## β-ZrF4(100), reaction Zr* + 4 F* + 2 NH3(g) → Zr vacancy + ZrF2(NH2)2(g) + 2 HF(g) at a top Zr atom (originally bonded to 6 F), 1.54 nm² cell
rev-vdW-DF2//r2SCAN+rVV10 results
remark: r2SCAN+rVV10 missed its lab check on which materials etch
overall energy of reaction per atom etched: 5.03 eV

## gaseous GaCl2(OMe)⁻, doublet, anion of: dichloro(methoxo)gallium
ωB97X-D3(BJ) results
zero-point vibrational energy (ZPVE): 1.180 eV
smallest harmonic wavenumber: 54 cm⁻¹
highest harmonic frequency: 3024 cm⁻¹

## CoSi2 [Fm-3m], Si interstitial (Si_i)
r2SCAN + transition-state theory with r2SCAN vibrations results
remark: this method missed its lab check on diffusion in compounds; its lowest form is Si on Co's site plus Co interstitial; the vibrations may not be converged with the k-points
log₁₀ of the defect's own diffusivity (cm²/s, not multiplied by defect concentration) at 300 °C: -25.6

## Si in place of one Al atom 2.3 Å below the Al-terminated θ-CuAl2(001) surface
RPBE on rescaled rev-vdW-DF2 geometries results
remark: the same calculation in rev-vdW-DF2 missed its lab check on pure metals
Si_Al defect formation energy with chemical potentials from solid Si and solid Al: 0.54 eV
energy of the impurity at this site relative to the same kind of site 4.7 Å deep (negative means more stable here): 0.01 eV

## SiO2 film on the Si(001) substrate in model 2, O atom (bonded to 2 Si at 1.62 to 1.64 Å with an angle of 142°; 3.5 Å from the defect's centre; 1.4 Å into the amorphous SiO2 from the interface) at a Si dangling bond (backed by three Si, a model of the Pb1 centre) (charge +1; 1.4 Å into the Si from the interface) in a stack
HSE06 ΔSCF results
remark: atoms' shifts narrowly missed their lab check; one small model of the interface
O 1s binding energy shift relative to the average inside the defect-free amorphous SiO2: 0.19 eV

## amorphous In-Ga-Zn-O (In:Ga:Zn = 1:1:2), H atom (of a hydroxyl; nearest O at 0.967 and 2.61 Å; its O has Zn at 2.14 Å (which has 5 O), In at 2.18 Å (6 O), In at 2.37 Å (6 O)) at interstitial H (charge +1; as a hydroxyl; nearest metals Zn at 2.5 Å, Zn at 2.6 Å, In at 2.7 Å, In at 2.8 Å and Ga at 2.9 Å)
LAK on r2SCAN geometries results
remark: such values missed their lab check, which had only other elements; a learned potential made the glass; includes a lasting rearrangement of the glass
²H quadrupole coupling constant C_Q: 0.302 MHz
ηQ: 0.03

## aqueous equilibrium [NbO(O2)2(H2O)2]⁻ + H2O2 ⇌ [Nb(O2)3(H2O)]⁻ + 2 H2O, ligand, in any protonation state: peroxide
LC-ωPBE-D3(BJ)/SMD//B3LYP-D4 with no outer waters results
remark: not checked against measurements, and ωB97M-V/SMD's mean absolute error on binding constants is 8.1 log units
base-10 logarithm of the equilibrium constant at 25 °C: 4.3

## gaseous AlMe(SH)⁻, anion of: methyl(sulfanyl)aluminium
ωB97M-V//ωB97X-D3(BJ) results
spin multiplicity of the ground state: 1

## indium gallium oxide (amorphous, 1 In per 2 Ga), O atom (bonded to 1 In and 2 Ga; 2.72 Å from the defect) at an O vacancy holding one H (charge -1; as H on metal; the missing O was bonded to 4 In; nearest metals In at 2.0 Å, In at 2.1 Å, In at 2.2 Å, In at 2.8 Å and Ga at 3.3 Å)
DFT-r2SCAN results
remark: not checked against measurements; a learned potential made the glass; metals trap two of the electrons, and in HSE06 such forms are almost never as stable as charge +1; without the cell's charged background, about 0.2 eV higher per unit of positive charge; with the core hole its sign may differ
initial-state O 1s binding energy relative to the average for oxygen in the defect-free film: -0.23 eV
O 1s binding energy shift without final-state effects, relative to the same atom in the absence of the defect: -0.38 eV

## amorphous HfO2 with 6.7 F per nm², reaction Hf(PMe3)* + PMe3(g) → Hf(PMe3)2* at a top Hf atom (originally bonded to 5 F and 1 O), 1.19 nm² cell
ωB97M-V//r2SCAN+rVV10 results
remark: not checked against measurements; a state may be metastable; crowded by its periodic images; one patch of a glass that a learned potential made; the surface is metastable, as it has a lower form
reaction energy of the ligand uptake step: -0.13 eV

## amorphous Ga-Zn oxide (Ga:Zn = 1:5), Ga atom (bonded to 4 O; 3.80 Å from the defect) at an O vacancy (charge +2; the missing O was bonded to 4 Zn; nearest metals Zn at 2.4 Å, Zn at 2.5 Å, Zn at 2.5 Å, Zn at 2.7 Å and Zn at 3.6 Å)
HSE06 on r2SCAN geometries results
remark: such values missed their lab check; a learned potential made the glass
⁷¹Ga quadrupolar coupling constant C_Q: 31.1 MHz

## aqueous oxidation of the Si-Sb bond of SiH2(OH)-SbH2 (a cluster model of antimony-doped silicon) by peracetic acid, 3 further explicit waters, etchant at 1 mol/L, multistep oxidation
ωB97M-V/SMD//B3LYP-D4 results
remark: this method missed its lab check; in ωB97M-V/SMD it lies below a neighboring minimum, so is no barrier from that side
Gibbs free energy change from the isolated reactants to the second transition state (hydrogen transfer) at 25 °C: -227.4 kJ/mol

## dissociation of adsorbed CH3CH2CH3 into adsorbed CH3CH2CH2 and adsorbed H on the Si-terminated (021) surface of C49-TiSi2 (indexed with a < c < b)
RPBE//rev-vdW-DF2 results
remark: not checked against measurements
surface reaction energy ΔE, each adsorbate in its own cell: -0.12 eV

## HCHO on the mixed hafnium/nitrogen-terminated HfN (100) surface
RPBE//rev-vdW-DF2 results
remark: the same calculation in rev-vdW-DF2 missed its lab check on binding energies; the program warned about an electronic state
free energy of adsorption with harmonic vibrational contributions at 200 °C and 10 Pa: -0.60 eV
free energy of adsorption with harmonic vibrational contributions at 300 °C and 10 Pa: -0.35 eV
free energy of adsorption with harmonic vibrational contributions at 400 °C and 10 Pa: -0.10 eV

## an O vacancy with added H near the interface of amorphous Al2O3 on amorphous InGa3Zn2O8, 0.4 Å into the amorphous Al2O3 from interface 2
DFT-HSE06 results
remark: one site in one model; includes a wider rearrangement of the stack; a lower structure may be missing; the passivant doesn't stay bonded at the defect; not checked against measurements
energy gain on capture of a free H atom (positive if bound), Fermi level at the a-InGa3Zn2O8 valence band maximum: 5.28 eV
binding energy of H relative to a free H atom (positive if bound), Fermi level at midgap of amorphous InGa3Zn2O8: 3.85 eV
E_bind of H (isolated-atom reference, positive = stable against loss of the atom), EF at the amorphous InGa3Zn2O8 CBM: 2.42 eV

## 3C-CSi [F-43m], Zn in an interstitial position (Zn_i), charge +2, no free-carrier scattering
HSE06 (partly with r2SCAN force constants) + T-matrix and Boltzmann transport results
remark: the same calculation in r2SCAN missed its lab check on dopants that give free carriers; the defect's scattering is probably a little low; may not be converged in the phonon mesh
lattice heat conductivity for 1 × 10¹⁷ defects per cubic centimetre at 300 K: 538 W m⁻¹ K⁻¹
κL at 300 K with 1 × 10¹⁸ defects/cm³: 514 W m⁻¹ K⁻¹
lattice thermal conductivity at 300 K for a defect concentration of 1 × 10¹⁹ cm⁻³: 403 W m⁻¹ K⁻¹
lattice heat conductivity for 1 × 10²⁰ defects per cubic centimetre at 300 K: 211 W m⁻¹ K⁻¹

## MgO [Fm-3m], Ba on Mg's site, neutral, 1e20 defects/cm³
r2SCAN + T-matrix and Boltzmann transport results
remark: this method missed its lab check
κ_lat(200 K): 46.1 W m⁻¹ K⁻¹
κ_lat(400 K): 26.9 W m⁻¹ K⁻¹
κ_lat(600 K): 18.6 W m⁻¹ K⁻¹

## the reaction MoO2(C2H4)I* → MoO2I* + C2H4* on Mo(110)
RPBE//rev-vdW-DF2 results
remark: this method puts whole depositions too far uphill; a bond is so stretched that an adsorbate may be little more than its pieces
surface reaction energy ΔE, each adsorbate in its own cell: -0.48 eV

## N4Si3 [P63/m], β-Si3N4-type structure, in uniaxial strain normal to (11-20), lateral lattice held
DFT-r2SCAN results
true stress in tension at 18% strain: 56.9 GPa
true stress in tension at 20% strain: 58.1 GPa
true stress in tension at 21% strain: 58.0 GPa
true stress in tension at 21.8% strain: 57.2 GPa
true stress in tension at 22.5% strain: 55.7 GPa
true stress in tension at 24% strain: 48.4 GPa

## a-SiO_x with x = 1.75 (simulation cell: Si40O70), reaction Si-Si + HF → Si-F + H-Si of one molecule with one Si-Si bond, at one 2.32 Å bond picked as typical, with the attacked Si bonded to 3 O and 1 Si, and the leaving Si to 2 O and 2 Si at angles of 106°, 106° and 117° to the bond
transition-state theory on r2SCAN+rVV10 results
remark: not checked against measurements; the glass is a bond-switching model; other bonds change too; no tunnelling or back reaction
log10 of the pre-exponential factor in s⁻¹ at 900 °C, including the zero-point contribution: 13.2

## isolated In atom adsorbed on the clean α-Al2O3(0001) surface, unreacted with the surface
DFT-PBEsol results
remark: the same calculation in r2SCAN+rVV10 missed its lab check
binding energy relative to the free atom (positive = bound): 1.63 eV

## Si(001)-(2×1)-Cl surface, reaction SiCl2(g) + Cl* → SiCl3* (insertion in a surface bond) at a surface Ge atom next to Si, 2.36 nm² cell
r2SCAN+rVV10 results
remark: not checked against measurements
activation barrier relative to the adsorbed state: 0.20 eV
TS energy vs. separated reactants: -0.12 eV
barrier for the reverse reaction: 1.93 eV
effective energy barrier (largest climb from any state to any later state on the path): 0.20 eV

## the reaction H2* → 2 H* on Ru(10-15) precovered with 2.4 (Cp) per nm², 1.69 nm² cell
r2SCAN+rVV10//rev-vdW-DF2 results
remark: not checked against measurements; the search may have missed a lower arrangement of the layer
surface reaction energy ΔE, each adsorbate in its own cell: -0.70 eV

## Ca + Ti system (two neutral atoms in free space), lowest electronic state found, spin-unrestricted
scalar-relativistic r2SCAN results
remark: spin-contaminated, so the true ground state's may differ
net number of unpaired electrons at 0.9 Å: 0.00
net number of unpaired electrons at 2.2 Å: 4
net number of unpaired electrons at 2.4 Å: 4

## aqueous cleavage of the Si-H bond of Si(OSiH3)3-H (a cluster model of silicon's native oxide) by HF2⁻ with NH4⁺, 3 further explicit waters, etchant at 1 mol/L, its parts already together, associative path
PBE0-D3(BJ)/SMD//B3LYP-D4 results
remark: this method missed its lab check; the change with temperature is unreliable
log₁₀(k_TST/s⁻¹) per bond (80 °C, [preassociated etchant] = 1 M): -0.1

## gas-phase dissociative electron attachment e⁻ + GaPhCl2 → GaPhCl + Cl⁻
ωB97M-V//ωB97X-D3(BJ) results
remark: not checked against measurements
0 K thermochemical threshold energy: 0.83 eV

## reaction OH* → H* + O* on N-terminated ε-TaN(10-11)
harmonic transition-state theory on optB88-vdW//rev-vdW-DF2 results
remark: the same calculation in rev-vdW-DF2 missed its lab check on barriers
log10 of the forward rate constant in s⁻¹ at 200 °C: 6.9
log10 of the forward rate constant in s⁻¹ at 300 °C: 7.9
log10 of the forward rate constant in s⁻¹ at 400 °C: 8.7
log10 of the backward rate constant in site⁻¹ s⁻¹ at 300 °C and unit coverages: -2.7

## zincite (OZn), Ni replacing Zn (Ni_Zn), in its lowest form at each charge
DD-r2SCAN results
remark: not checked against measurements
lowest principal value of the defect elastic dipole, q = +1, Fermi energy at the valence-band maximum (expansion positive): -0.3 eV
intermediate principal component of the defect elastic dipole in charge state +1, Fermi energy at the valence-band maximum, positive for a defect that expands the host: 0.7 eV
largest eigenvalue of the defect force-dipole tensor at charge +1, with the Fermi level at the valence band edge (positive when the defect expands the lattice): 0.7 eV

## gaseous SOCl2, name: thionyl chloride
binary-encounter-Bethe (BEB) theory on Hartree-Fock orbitals with an ωB97M-V threshold results
remark: not checked against measurements
electron-impact ionisation rate coefficient for Maxwellian electrons at kT = 2 eV: 1.1e-16 m³/s
electron-impact ionisation rate coefficient for Maxwellian electrons at kT = 3 eV: 1.2e-15 m³/s
electron-impact ionisation rate coefficient for Maxwellian electrons at kT = 5 eV: 9.7e-15 m³/s
electron-impact ionisation rate coefficient for Maxwellian electrons at kT = 10 eV: 5.9e-14 m³/s

## Ge(111) with a monolayer of F (one on each outermost Ge atom), etch step (*Ge)2GeF2 + HF(g) → (*Ge)GeF3 + *GeH (HF breaking the Ge-Ge back bond; once the site has reacted with 1 F2), 1.25 nm² cell
RPBE//r2SCAN+rVV10 results
remark: r2SCAN+rVV10 missed its lab check on barriers; an adsorbed atom starts beneath the surface; other bonds change too
activation barrier relative to the adsorbed reactants: 0.99 eV
ETS (relative to separated reactants): 1.02 eV
reverse activation barrier: 0.62 eV
overall reaction barrier, taken as the greatest climb from any state to one after it: 1.02 eV

## aqueous-phase oxidation of Ge(SiH3)(OH)2-SiH3 (a model cluster for SiGe) with HOCl at the Ge-Si bond, 3 further explicit waters, etchant at 1 mol/L, multistep oxidation
ωB97M-V/C-PCM//B3LYP-D4 results
remark: this method missed its lab check; ωB97M-V's barriers for Ge and SiGe are far above those from measured etch rates
Gibbs energy of activation at 25 °C taken as the largest increase from the reactants or any preceding minimum: 66.8 kJ/mol
log10 of the per-bond transition state theory rate in s⁻¹ at 25 °C in 1 M etchant: 1.1

## the reaction TiF* + H* → Ti* + HF* on Al-terminated γ-TiAl(110)
r2SCAN+rVV10//rev-vdW-DF2 results
remark: this method puts whole depositions too far uphill; the energy of spin polarization is rev-vdW-DF2's; the slab's lower magnetic state isn't used
surface reaction energy ΔE, each adsorbate in its own cell: 2.73 eV